- diamond cubic elemental silicon, Al-C pair (Al_{Si}–C_{i}), charge 0, spin 1/2, about C2v symmetry, nucleus: Si with 4 Si at 2.34 to 2.36 Å, 5.26 Å from the atom with the most spin, mean of 4 alike: r2SCAN on HSE06 geometries (remark: the isotropic part lacks core polarization) isotropic ²⁹Si hyperfine coupling a -12.8 MHz, axial ²⁹Si hyperfine coupling b (A∥ = a + 2b) -1.48 MHz
- 4H-carborundum, Ti-vacancy pair (Ti_{Si}–V_{C}), 4H polytype, charge -1, spin 1/2, on the hexagonal site of C and the quasi-cubic site of Si, about Cs symmetry, nucleus: Si with 4 C at 1.88 to 1.89 Å, 5.18 Å from the atom with the most spin, mean of 2 alike: PBEsol on HSE06 geometries (remark: the isotropic part lacks core polarization) isotropic ²⁹Si hyperfine coupling a -30.3 MHz, axial ²⁹Si hyperfine coupling b (A∥ = a + 2b) -3.13 MHz
- α-quartz SiO2 in P3221, interstitial O, charge +1, spin 1/2, about C1 symmetry, nucleus: Si with 4 O at 1.57 to 1.78 Å, 1.78 Å from the atom with the most spin: HSE06 hybrid DFT (remark: the isotropic part lacks core polarization) isotropic ²⁹Si hyperfine coupling a 11.8 MHz, axial ²⁹Si hyperfine coupling b (A∥ = a + 2b) -0.73 MHz
- β-trisilicon tetranitride, vacancy-H pair (V_{N}–H_{i}), charge -3, spin 1/2, on the N site with 3 Si at a mean 1.74 Å, about Cs symmetry, nucleus: Si with 4 N at 1.69 to 1.77 Å, 3.41 Å from the atom with the most spin: HSE06 hybrid DFT (remark: the isotropic part lacks core polarization) isotropic ²⁹Si hyperfine coupling a -44.3 MHz, axial ²⁹Si hyperfine coupling b (A∥ = a + 2b) -2.20 MHz